Relaxed structures from a DFT study of Al substituting for Ni at the coincidence interface of Si-terminated NiSi2(111) with Ti-terminated TiN(111)

They can include metastable forms and reference structures, such as a clean host or a free molecule. Learned potentials proposed many of the starting structures, and made any amorphous part.

A periodic cell (AlN36Ni34Si70Ti48), relaxed in r2SCAN with the first 45 atoms held:
189
Lattice="9.52 3.2978 0 -7.616 6.5957 0 0 0 25.4853" pbc="T T T"
N 3.16 1.16 19.832
N 0.298 1.735 19.925
N 5.089 3.35 19.925
N -3.524 4.99 19.925
N -2.553 2.259 19.969
N 7.909 2.808 19.999
N 2.236 3.923 19.963
N -0.642 4.45 19.999
N -6.387 5.575 19.963
N 4.115 6.116 19.999
N 1.256 6.656 20.042
N -1.602 7.174 19.963
Ti 4.713 1.685 20.968
Ti 1.928 2.243 20.968
Ti -4.779 6.147 20.968
Ti -0.06 0.109 21.111
Ti 3.859 4.474 21.111
Ti -1.936 5.493 21.111
Ti -0.968 2.774 21.222
Ti -3.791 3.374 21.222
Ti 6.621 3.927 21.222
Ti 0.981 4.978 21.207
Ti 2.846 7.258 21.207
Ti -0.061 7.733 21.207
Si 1.123 2.339 23.24
Si 5.199 2.334 23.24
Si -4.46 5.403 23.24
Si 2.999 5.609 23.225
Si -0.523 5.67 23.225
Si 1.291 8.69 23.225
Si -2.553 2.259 23.274
Ni 3.16 1.16 23.7
Ni -0.689 1.115 23.899
Ni -2.493 4.446 23.899
Ni 5.044 4.515 23.899
Ni 1.221 4.475 24.158
Ni 3.162 7.718 24.158
Ni -0.617 7.777 24.158
Si -0.659 3.339 24.746
Si 3.171 3.349 24.654
Si 6.956 3.378 24.746
Si -6.358 6.672 24.654
Si -2.567 6.651 24.654
Si 5.086 6.657 24.746
Si 1.256 6.656 24.872
Si 3.154 1.181 0.638
Si -0.662 1.175 0.748
Si -2.552 4.481 0.748
Si 5.053 4.487 0.748
Si 1.248 4.487 0.9
Si -0.652 7.777 0.899
Si 3.143 7.781 0.898
Ni 3.19 3.357 1.54
Ni -6.365 6.73 1.543
Ni -2.6 6.666 1.546
Ni -0.681 3.358 1.587
Ni 6.947 3.417 1.589
Ni 5.085 6.678 1.582
Ni 1.246 6.683 1.692
Si 1.262 2.308 2.339
Si 5.061 2.27 2.346
Si -4.487 5.592 2.335
Si 3.171 5.569 2.343
Si 1.249 8.91 2.345
Si -2.566 2.292 2.384
Si -0.681 5.576 2.35
Si -0.676 3.4 3.907
Si 3.174 3.393 3.878
Si 6.942 3.423 3.912
Si -6.376 6.746 3.88
Si -2.594 6.693 3.885
Si 5.051 6.707 3.902
Si 1.235 6.71 3.956
Ni -2.583 2.321 4.714
Ni 5.066 2.282 4.684
Ni 1.259 2.36 4.669
Ni -4.514 5.611 4.66
Ni -0.681 5.604 4.666
Ni 3.148 5.598 4.654
Ni 1.241 8.929 4.654
Si -0.643 1.233 5.406
Si -2.596 4.541 5.43
Si 5.028 4.493 5.436
Si 3.136 1.218 5.463
Si 1.238 4.541 5.481
Si -0.647 7.804 5.464
Si 3.123 7.803 5.453
Si -2.593 2.346 7.011
Si 5.023 2.307 7.032
Si 1.265 2.363 7.015
Si 3.117 5.616 6.99
Si -4.506 5.653 7.005
Si -0.678 5.654 7.004
Si 1.245 8.94 6.986
Ni -0.648 1.248 7.676
Ni 4.985 4.523 7.723
Ni -2.584 4.587 7.714
Ni 3.121 1.232 7.76
Ni 1.236 4.59 7.821
Ni -0.643 7.819 7.783
Ni 3.099 7.814 7.765
Si -0.676 3.436 8.438
Si 6.934 3.464 8.414
Si 5.053 6.746 8.459
Si -6.359 6.745 8.649
Si 3.107 3.366 8.691
Si -2.621 6.804 8.682
Si 1.225 6.761 8.685
Si -0.6 1.26 10.017
Si 4.995 4.55 10.034
Si -2.53 4.589 9.991
Si 3.159 7.755 10.081
Si -0.635 7.872 10.13
Si 1.258 4.617 10.171
Ni 6.968 3.559 10.626
Ni -0.708 3.464 10.673
Ni 5.118 6.716 10.698
Ni 3.087 3.52 11.046
Ni -2.415 6.781 11.028
Ni 1.252 6.812 11.105
Al -6.319 6.458 11.498
Si -2.543 2.365 11.627
Si 0.989 2.491 11.652
Si 5.228 2.714 11.714
Si -0.611 5.552 11.676
Si 3.26 5.722 11.69
Si 3.298 1.269 11.78
Si 0.858 9.043 11.832
Si -3.889 5.246 11.875
Ti -0.926 2.847 13.699
Ti -3.861 3.356 13.723
Ti 6.698 3.848 13.666
Ti 0.97 5.015 13.746
Ti 3.809 4.412 13.815
Ti -1.949 5.565 13.836
Ti 2.8 7.204 13.781
Ti -0.01 7.678 13.805
Ti -0.004 0.052 13.89
Ti 4.759 1.658 13.893
Ti 1.929 2.234 13.881
Ti -4.813 6.146 13.904
N -1.285 1.183 14.925
N -2.246 3.889 14.916
N 5.402 4.981 14.904
N 6.37 2.245 14.972
N 3.513 2.794 15.014
N 0.626 3.373 14.972
N -5.115 4.44 14.961
N 2.54 5.557 14.966
N -0.311 6.06 14.991
N -3.2 6.628 15.041
N 1.551 8.288 14.996
N 1.559 0.63 15.062
Ti -2.555 2.248 16.14
Ti 3.166 1.163 16.232
Ti 0.283 1.724 16.2
Ti 7.914 2.806 16.192
Ti 5.091 3.364 16.184
Ti 2.219 3.917 16.194
Ti -0.648 4.444 16.18
Ti -3.509 4.979 16.195
Ti -6.369 5.536 16.219
Ti 4.118 6.104 16.176
Ti 1.263 6.644 16.215
Ti -1.586 7.183 16.212
N -0.037 0.054 17.468
N 4.773 1.712 17.456
N 1.878 2.273 17.455
N -0.981 2.805 17.462
N -3.817 3.342 17.459
N 6.657 3.915 17.463
N 3.807 4.475 17.456
N 0.942 5.007 17.472
N -1.901 5.531 17.465
N -4.776 6.083 17.461
N 2.837 7.195 17.477
N -0.005 7.742 17.476
Ti 1.555 0.604 18.691
Ti -1.287 1.157 18.747
Ti 6.362 2.259 18.738
Ti 3.483 2.826 18.692
Ti 0.608 3.381 18.736
Ti -2.231 3.903 18.744
Ti -5.105 4.428 18.739
Ti 5.38 5.01 18.742
Ti -3.172 6.64 18.692
Ti 2.522 5.563 18.771
Ti -0.319 6.103 18.776
Ti 1.567 8.294 18.777

A periodic cell (AlN36Ni34Si70Ti48), relaxed in r2SCAN with the first 45 atoms held:
189
Lattice="9.52 3.2978 0 -7.616 6.5957 0 0 0 25.4853" pbc="T T T"
N 3.16 1.16 19.832
N 0.298 1.735 19.925
N 5.089 3.35 19.925
N -3.524 4.99 19.925
N -2.553 2.259 19.969
N 7.909 2.808 19.999
N 2.236 3.923 19.963
N -0.642 4.45 19.999
N -6.387 5.575 19.963
N 4.115 6.116 19.999
N 1.256 6.656 20.042
N -1.602 7.174 19.963
Ti 4.713 1.685 20.968
Ti 1.928 2.243 20.968
Ti -4.779 6.147 20.968
Ti -0.06 0.109 21.111
Ti 3.859 4.474 21.111
Ti -1.936 5.493 21.111
Ti -0.968 2.774 21.222
Ti -3.791 3.374 21.222
Ti 6.621 3.927 21.222
Ti 0.981 4.978 21.207
Ti 2.846 7.258 21.207
Ti -0.061 7.733 21.207
Si 1.123 2.339 23.24
Si 5.199 2.334 23.24
Si -4.46 5.403 23.24
Si 2.999 5.609 23.225
Si -0.523 5.67 23.225
Si 1.291 8.69 23.225
Si -2.553 2.259 23.274
Ni 3.16 1.16 23.7
Ni -0.689 1.115 23.899
Ni -2.493 4.446 23.899
Ni 5.044 4.515 23.899
Ni 1.221 4.475 24.158
Ni 3.162 7.718 24.158
Ni -0.617 7.777 24.158
Si -0.659 3.339 24.746
Si 3.171 3.349 24.654
Si 6.956 3.378 24.746
Si -6.358 6.672 24.654
Si -2.567 6.651 24.654
Si 5.086 6.657 24.746
Si 1.256 6.656 24.872
Si 3.159 1.161 0.637
Si -0.654 1.153 0.748
Si -2.544 4.458 0.747
Si 5.059 4.467 0.747
Si 1.255 4.464 0.898
Si -0.645 7.755 0.898
Si 3.154 7.755 0.898
Ni 3.195 3.333 1.537
Ni -2.593 6.639 1.538
Ni -6.356 6.702 1.538
Ni -0.673 3.333 1.587
Ni 6.956 3.394 1.588
Ni 5.098 6.65 1.587
Ni 1.255 6.657 1.687
Si 5.069 2.24 2.335
Si 1.27 2.275 2.336
Si -0.672 5.548 2.342
Si 3.18 5.541 2.341
Si -4.476 5.563 2.336
Si 1.259 8.881 2.342
Si -2.553 2.26 2.394
Si -0.657 3.349 3.909
Si 3.187 3.343 3.874
Si 6.963 3.37 3.91
Si -2.58 6.641 3.875
Si -6.361 6.689 3.875
Si 5.076 6.656 3.909
Si 1.255 6.657 3.952
Ni 3.169 5.547 4.648
Ni -0.663 5.554 4.648
Ni 1.26 8.869 4.648
Ni 5.084 2.225 4.66
Ni -2.554 2.26 4.729
Ni 1.274 2.296 4.661
Ni -4.497 5.557 4.66
Si -0.613 1.161 5.424
Si 5.045 4.427 5.424
Si -2.571 4.489 5.425
Si 3.159 1.161 5.46
Si 1.255 4.482 5.463
Si -0.629 7.745 5.461
Si 3.139 7.745 5.462
Si 5.051 2.223 7.008
Si -2.555 2.26 7.02
Si 1.291 2.27 7.008
Si 3.142 5.543 6.989
Si -4.484 5.585 7.008
Si -0.655 5.579 6.989
Si 1.275 8.849 6.989
Ni -0.595 1.133 7.702
Ni 5.011 4.424 7.703
Ni -2.556 4.519 7.703
Ni 3.158 1.16 7.758
Ni 1.26 4.497 7.783
Ni -0.619 7.733 7.779
Ni 3.123 7.741 7.781
Si -0.657 3.341 8.407
Si 6.956 3.375 8.405
Si 5.082 6.658 8.406
Si 3.122 3.282 8.713
Si -6.278 6.664 8.712
Si -2.602 6.726 8.711
Si 1.254 6.658 8.745
Si -0.617 1.087 10.005
Si -2.507 4.522 10.005
Si 4.982 4.466 10.006
Si 1.221 4.405 10.125
Si -0.679 7.812 10.123
Si 3.22 7.754 10.123
Ni -0.714 3.257 10.619
Ni 6.91 3.467 10.617
Ni 5.182 6.651 10.618
Ni 3.061 3.481 11.117
Ni -6.42 6.51 11.117
Ni -2.399 6.68 11.113
Al 1.254 6.659 11.453
Si -2.554 2.26 11.593
Si 0.902 2.189 11.694
Si 5.179 2.598 11.693
Si -4.221 5.287 11.694
Si 3.159 1.16 11.769
Si -0.73 5.152 11.785
Si 3.551 5.691 11.787
Si 0.941 9.13 11.786
Ti -0.941 2.876 13.66
Ti 6.695 3.854 13.66
Ti 5.628 6.645 13.66
Ti 0.952 5.035 13.793
Ti 2.813 7.206 13.794
Ti 0.002 7.733 13.794
Ti 0.023 0.101 13.868
Ti 4.741 1.66 13.9
Ti 1.937 2.281 13.9
Ti 3.809 4.407 13.868
Ti -1.97 5.571 13.866
Ti -4.816 6.138 13.9
N -1.282 1.187 14.914
N -2.259 3.897 14.913
N 5.403 4.993 14.914
N 1.569 0.652 15.042
N 6.358 2.256 14.97
N 3.514 2.792 15.042
N 0.613 3.383 14.97
N -5.108 4.439 14.971
N 2.543 5.57 14.98
N -0.329 6.085 14.979
N -3.221 6.633 15.041
N 1.553 8.315 14.98
Ti -2.552 2.26 16.128
Ti 3.159 1.161 16.236
Ti 0.285 1.734 16.194
Ti 7.91 2.811 16.189
Ti 5.094 3.363 16.194
Ti 2.216 3.924 16.215
Ti -0.646 4.45 16.188
Ti -3.517 4.98 16.193
Ti -6.379 5.558 16.215
Ti 4.117 6.115 16.19
Ti 1.255 6.657 16.211
Ti -1.591 7.192 16.214
N -0.039 0.06 17.463
N 4.77 1.715 17.462
N 1.874 2.278 17.461
N -0.982 2.811 17.46
N -3.814 3.344 17.461
N 6.659 3.922 17.461
N 3.805 4.481 17.463
N 0.939 5.016 17.476
N -1.904 5.536 17.463
N -4.781 6.084 17.462
N 2.835 7.204 17.476
N -0.008 7.751 17.476
Ti 1.554 0.606 18.692
Ti -1.286 1.159 18.742
Ti 6.363 2.261 18.739
Ti 3.482 2.828 18.693
Ti 0.604 3.384 18.738
Ti -2.232 3.905 18.742
Ti -5.104 4.431 18.739
Ti 5.381 5.011 18.742
Ti -3.173 6.643 18.692
Ti 2.519 5.567 18.776
Ti -0.32 6.107 18.775
Ti 1.567 8.296 18.776

A periodic cell (AlN36Ni34Si70Ti48), relaxed in r2SCAN with the first 45 atoms held:
189
Lattice="9.52 3.2978 0 -7.616 6.5957 0 0 0 25.4853" pbc="T T T"
N 3.16 1.16 19.832
N 0.298 1.735 19.925
N 5.089 3.35 19.925
N -3.524 4.99 19.925
N -2.553 2.259 19.969
N 7.909 2.808 19.999
N 2.236 3.923 19.963
N -0.642 4.45 19.999
N -6.387 5.575 19.963
N 4.115 6.116 19.999
N 1.256 6.656 20.042
N -1.602 7.174 19.963
Ti 4.713 1.685 20.968
Ti 1.928 2.243 20.968
Ti -4.779 6.147 20.968
Ti -0.06 0.109 21.111
Ti 3.859 4.474 21.111
Ti -1.936 5.493 21.111
Ti -0.968 2.774 21.222
Ti -3.791 3.374 21.222
Ti 6.621 3.927 21.222
Ti 0.981 4.978 21.207
Ti 2.846 7.258 21.207
Ti -0.061 7.733 21.207
Si 1.123 2.339 23.24
Si 5.199 2.334 23.24
Si -4.46 5.403 23.24
Si 2.999 5.609 23.225
Si -0.523 5.67 23.225
Si 1.291 8.69 23.225
Si -2.553 2.259 23.274
Ni 3.16 1.16 23.7
Ni -0.689 1.115 23.899
Ni -2.493 4.446 23.899
Ni 5.044 4.515 23.899
Ni 1.221 4.475 24.158
Ni 3.162 7.718 24.158
Ni -0.617 7.777 24.158
Si -0.659 3.339 24.746
Si 3.171 3.349 24.654
Si 6.956 3.378 24.746
Si -6.358 6.672 24.654
Si -2.567 6.651 24.654
Si 5.086 6.657 24.746
Si 1.256 6.656 24.872
Si 3.172 1.187 0.639
Si -0.641 1.188 0.748
Si -2.533 4.489 0.747
Si 5.072 4.496 0.747
Si 1.27 4.497 0.899
Si -0.627 7.787 0.898
Si 3.165 7.79 0.895
Ni 3.211 3.366 1.539
Ni -6.343 6.738 1.54
Ni -2.573 6.674 1.538
Ni -0.658 3.376 1.592
Ni 6.975 3.431 1.581
Ni 5.104 6.688 1.58
Ni 1.274 6.695 1.692
Si 1.285 2.318 2.335
Si 5.092 2.282 2.33
Si -4.457 5.605 2.327
Si 3.197 5.579 2.346
Si 1.275 8.922 2.346
Si -2.541 2.305 2.378
Si -0.652 5.594 2.355
Si -0.63 3.429 3.911
Si 3.218 3.408 3.874
Si 6.994 3.446 3.899
Si -2.541 6.713 3.873
Si 5.096 6.729 3.898
Si -6.332 6.76 3.877
Si 1.292 6.729 3.958
Ni 5.127 2.304 4.649
Ni -4.458 5.637 4.649
Ni -2.538 2.345 4.701
Ni 1.299 2.37 4.661
Ni -0.621 5.641 4.679
Ni 3.207 5.611 4.661
Ni 1.287 8.946 4.658
Si 3.203 1.25 5.439
Si -0.604 1.251 5.404
Si 5.091 4.501 5.441
Si -2.537 4.564 5.415
Si 3.181 7.826 5.428
Si 1.296 4.555 5.471
Si -0.596 7.843 5.489
Si 5.122 2.341 6.998
Si -2.526 2.372 6.993
Si 1.33 2.382 7.003
Si 3.203 5.629 6.998
Si -4.418 5.707 6.989
Si -0.587 5.711 7.017
Si 1.318 8.97 7
Ni -0.6 1.276 7.671
Ni 3.215 1.294 7.722
Ni 5.074 4.528 7.74
Ni -2.493 4.645 7.687
Ni 3.201 7.851 7.719
Ni 1.317 4.591 7.803
Ni -0.564 7.878 7.838
Si -0.605 3.488 8.423
Si 5.161 6.762 8.399
Si 7.008 3.489 8.595
Si -6.253 6.804 8.582
Si 1.343 6.761 8.639
Si 3.187 3.392 8.742
Si -2.563 6.861 8.685
Si -0.609 1.365 9.919
Si -2.446 4.668 9.96
Si 3.349 7.802 9.979
Si 5.135 4.446 10.071
Si 1.351 4.517 10.158
Si -0.516 7.823 10.174
Ni 5.264 6.666 10.636
Ni -0.672 3.495 10.671
Ni -6.473 6.817 10.852
Ni 1.38 6.649 10.976
Ni -2.393 6.878 11.063
Ni 3.139 3.511 11.216
Al 7.949 3.155 11.542
Si 1 2.413 11.637
Si 5.384 2.65 11.624
Si -0.572 5.585 11.648
Si 3.138 1.116 11.73
Si -2.47 2.321 11.657
Si -3.811 5.232 11.839
Si 3.456 5.822 11.773
Si 2.391 8.393 12.03
Ti -0.941 2.829 13.709
Ti 0.956 5.01 13.747
Ti 5.646 6.651 13.695
Ti 0.016 7.724 13.704
Ti -0.038 0.056 13.837
Ti 4.729 1.667 13.832
Ti 6.653 3.888 13.751
Ti 3.802 4.418 13.847
Ti -1.938 5.568 13.821
Ti -4.852 6.1 13.849
Ti 1.93 2.242 13.884
Ti 2.812 7.138 13.981
N -2.25 3.897 14.915
N 5.382 4.999 14.944
N 1.54 0.619 15.016
N -1.302 1.181 14.951
N 6.351 2.233 14.951
N 3.504 2.784 15.012
N 0.621 3.371 14.96
N -5.103 4.433 14.998
N 2.521 5.484 15.033
N -0.31 6.094 14.962
N -3.215 6.626 14.991
N 1.531 8.304 15.03
Ti 3.164 1.144 16.203
Ti 0.277 1.716 16.189
Ti -2.56 2.263 16.158
Ti 7.899 2.8 16.193
Ti 5.074 3.346 16.19
Ti 2.206 3.897 16.215
Ti -0.647 4.444 16.17
Ti -3.515 4.982 16.187
Ti -6.379 5.557 16.231
Ti 4.12 6.093 16.221
Ti 1.24 6.634 16.23
Ti -1.594 7.185 16.181
N 4.764 1.702 17.446
N -0.047 0.054 17.468
N 1.873 2.255 17.455
N -0.98 2.808 17.461
N -3.816 3.349 17.472
N 6.65 3.915 17.464
N 3.802 4.463 17.472
N 0.936 5.002 17.479
N -1.903 5.536 17.451
N -4.779 6.082 17.457
N 2.829 7.198 17.489
N -0.017 7.744 17.474
Ti 1.554 0.602 18.689
Ti -1.287 1.157 18.746
Ti 6.359 2.256 18.737
Ti 3.48 2.819 18.691
Ti 0.602 3.38 18.739
Ti -2.233 3.906 18.743
Ti -5.104 4.429 18.746
Ti 5.38 5.008 18.748
Ti -3.175 6.642 18.685
Ti 2.518 5.561 18.78
Ti -0.323 6.104 18.772
Ti 1.564 8.294 18.78

A slab (AlN36Ni34Si70Ti48, net moment 7.3 μB), relaxed in r2SCAN with the first 45 atoms held:
189
Lattice="9.52 3.2978 0 -7.616 6.5957 0 0 0 36.29" pbc="T T F"
N 3.157 1.159 12.534
N 0.295 1.735 12.628
N 5.086 3.35 12.628
N -3.527 4.989 12.628
N -2.555 2.259 12.672
N 7.907 2.807 12.701
N 2.234 3.922 12.666
N -0.645 4.449 12.701
N -6.39 5.574 12.666
N 4.113 6.116 12.701
N 1.253 6.656 12.745
N -1.605 7.173 12.666
Ti 4.711 1.685 13.67
Ti 1.925 2.243 13.67
Ti -4.781 6.147 13.67
Ti -0.062 0.108 13.814
Ti 3.856 4.473 13.814
Ti -1.939 5.492 13.814
Ti -0.971 2.774 13.925
Ti -3.793 3.373 13.925
Ti 6.619 3.927 13.925
Ti 0.979 4.978 13.91
Ti 2.844 7.257 13.91
Ti -0.063 7.733 13.91
Si 1.121 2.339 15.942
Si 5.196 2.333 15.942
Si -4.462 5.402 15.942
Si 2.997 5.608 15.928
Si -0.526 5.669 15.928
Si 1.288 8.69 15.928
Si -2.555 2.259 15.977
Ni 3.157 1.159 16.403
Ni -0.691 1.114 16.601
Ni -2.496 4.445 16.601
Ni 5.042 4.515 16.601
Ni 1.219 4.474 16.86
Ni 3.159 7.717 16.86
Ni -0.619 7.776 16.86
Si -0.662 3.339 17.449
Si 3.169 3.348 17.356
Si 6.954 3.377 17.449
Si -6.36 6.671 17.356
Si -2.569 6.651 17.356
Si 5.083 6.656 17.449
Si 1.253 6.656 17.575
Ti -0.021 0.062 6.503
Ti 4.747 1.714 6.5
Ti 1.883 2.264 6.5
Ti -0.972 2.811 6.504
Ti -3.824 3.358 6.504
Ti 6.648 3.913 6.504
Ti 3.792 4.463 6.503
Ti 0.933 5.011 6.506
Ti -1.918 5.556 6.503
Ti -4.777 6.104 6.5
Ti 2.839 7.206 6.506
Ti -0.015 7.758 6.506
N 1.566 0.611 7.652
N -1.29 1.159 7.664
N 6.33 2.258 7.66
N 3.475 2.813 7.652
N 0.62 3.36 7.66
N -2.235 3.907 7.664
N -5.096 4.46 7.66
N 5.378 5.012 7.664
N 2.523 5.563 7.663
N -0.33 6.105 7.663
N -3.187 6.654 7.652
N 1.565 8.304 7.663
Ti 3.157 1.161 8.859
Ti 0.298 1.714 8.882
Ti -2.555 2.26 8.896
Ti 7.915 2.807 8.893
Ti 5.065 3.36 8.882
Ti 2.208 3.916 8.882
Ti -0.648 4.458 8.894
Ti -3.509 5.004 8.882
Ti -6.371 5.558 8.882
Ti 4.107 6.111 8.894
Ti 1.253 6.657 8.902
Ti -1.6 7.2 8.882
N 4.754 1.711 10.138
N 1.881 2.268 10.137
N -4.781 6.097 10.137
N -0.037 0.054 10.159
N -0.97 2.807 10.169
N -3.822 3.359 10.169
N 6.646 3.911 10.169
N 3.795 4.479 10.16
N 0.943 5.014 10.172
N -1.905 5.543 10.159
N 2.83 7.21 10.172
N -0.015 7.746 10.172
Ti 1.558 0.604 11.382
Ti 6.358 2.259 11.441
Ti 3.474 2.821 11.381
Ti 0.604 3.382 11.44
Ti -5.107 4.433 11.44
Ti -3.178 6.649 11.381
Ti -1.287 1.156 11.452
Ti -2.234 3.909 11.452
Ti 5.375 5.01 11.453
Ti 2.515 5.564 11.475
Ti -0.324 6.109 11.475
Ti 1.567 8.294 11.475
Si 3.158 1.16 18.834
Si -0.655 1.15 18.943
Si -2.544 4.457 18.944
Si 5.057 4.464 18.947
Si 1.251 4.467 19.093
Si 3.153 7.748 19.093
Si -0.644 7.751 19.094
Ni 3.185 3.335 19.74
Ni -2.592 6.641 19.74
Ni -6.356 6.693 19.737
Ni -0.672 3.332 19.787
Ni 6.955 3.386 19.789
Ni 5.097 6.648 19.789
Ni 1.253 6.656 19.905
Si 5.061 2.243 20.542
Si 1.265 2.265 20.543
Si -4.474 5.561 20.543
Si -2.552 2.254 20.595
Si -0.677 5.544 20.555
Si 3.181 5.541 20.559
Si 1.259 8.882 20.559
Si -0.658 3.342 22.115
Si 3.172 3.348 22.086
Si 6.958 3.366 22.117
Si -2.575 6.648 22.084
Si -6.356 6.675 22.081
Si 5.086 6.652 22.119
Si 1.255 6.656 22.178
Ni -2.544 2.247 22.932
Ni 5.058 2.243 22.881
Ni 1.26 2.269 22.884
Ni -0.674 5.545 22.879
Ni -4.474 5.557 22.884
Ni 3.182 5.551 22.888
Ni 1.26 8.878 22.89
Si 1.255 4.465 23.649
Si -0.652 7.753 23.65
Si -0.634 1.164 23.694
Si 3.148 1.155 23.674
Si 5.067 4.442 23.675
Si -2.57 4.453 23.668
Si 3.154 7.759 23.675
Si 5.049 2.248 25.221
Si 1.252 2.253 25.221
Si -4.467 5.561 25.221
Si -0.661 5.552 25.214
Si 3.165 5.561 25.227
Si 1.26 8.86 25.227
Si -2.544 2.247 25.25
Ni -0.629 1.145 26.036
Ni 3.138 1.153 26.014
Ni -2.561 4.45 25.974
Ni 5.062 4.446 25.986
Ni 1.256 4.465 25.955
Ni -0.658 7.754 25.956
Ni 3.16 7.767 26.016
Si -0.648 3.363 26.755
Si 3.155 3.359 26.764
Si 6.964 3.352 26.767
Si 5.06 6.645 26.767
Si -2.556 6.651 26.753
Si 1.245 6.654 26.751
Si -6.359 6.649 26.898
Si -2.533 4.426 28.338
Si 5.059 4.447 28.348
Si 1.26 4.487 28.328
Si -0.689 7.74 28.329
Si -0.523 1.081 28.439
Si 3.028 1.079 28.427
Si 3.155 7.893 28.428
Ni -0.62 3.346 29.03
Ni 3.15 3.337 29.039
Ni 6.976 3.356 29.042
Ni -2.582 6.628 29.029
Ni 1.241 6.683 29.028
Ni 5.046 6.655 29.042
Si 3.137 5.541 29.749
Si 5.072 2.246 29.753
Si -2.557 2.269 29.752
Si -0.654 5.553 29.777
Si 1.253 2.287 29.854
Si -4.434 5.53 29.852
Si 1.221 8.833 29.852
Al -6.367 6.65 30.778
